1. InGaAs2, recoiling As atom, CuAu-ordered zinc blende structure, bonded to 2 Ga and 2 In, 144-atom cell at 0 K, kicked along [-1 0.89 0.53], 12° from pointing at a bonded neighbour, on a line that passes 0.5 Å from the Ga atom 2.4 Å ahead: r²SCAN molecular dynamics (remark: not checked against measurements; from the kinematics of one head-on collision with a free atom) lowest Xe ion impact energy that can deliver the threshold recoil for any residual damage 11.2 eV, threshold electron energy for any lasting knock-on damage 279 keV
2. antimony telluride, lattice Sb atom given an initial recoil energy, tetradymite structure, bonded to 6 Te, 140-atom cell at 0 K, at r2SCAN+rVV10's lattice, kicked about 3° off the line of one of its bonds, towards that neighbour, 3° from pointing at a bonded neighbour, 54° from the c axis, on a line that passes 0.1 Å from the Te atom 3.0 Å ahead: r²SCAN molecular dynamics (remark: not checked against measurements; from the kinematics of one head-on collision with a free atom) lowest Xe ion impact energy that can deliver the threshold recoil for any residual damage 13.7 eV, threshold electron energy for any lasting knock-on damage 508 keV
3. hafnium oxide, lattice Hf atom given an initial recoil energy, monoclinic baddeleyite structure, axes a < b < c, β = 99°, bonded to 7 O, 192-atom cell at 0 K, kicked along [-0.66 0.46 -1], 10° from pointing at a bonded neighbour, on a line that passes 0.4 Å from the O atom 2.2 Å ahead: r²SCAN molecular dynamics (remark: this method missed its lab check in oxides; from the kinematics of one head-on collision with a free atom) lowest Xe ion impact energy that can deliver the threshold recoil for any residual damage 60.4 eV, threshold electron energy for any lasting knock-on damage 1760 keV
4. cubic gallium phosphide [F-43m], lattice Ga atom given an initial recoil energy, bonded to 4 P, 144-atom cell at 0 K, kicked along [1 1 0.17], 28° from pointing at a bonded neighbour, on a line that passes 0.5 Å from the Ga atom 3.8 Å ahead: r²SCAN molecular dynamics (remark: not checked against measurements; the atoms were still rearranging at a trajectory's end; from the kinematics of one head-on collision with a free atom) lowest Xe ion impact energy that can deliver the threshold recoil for any residual damage 37.7 eV, threshold electron energy for any lasting knock-on damage 660 keV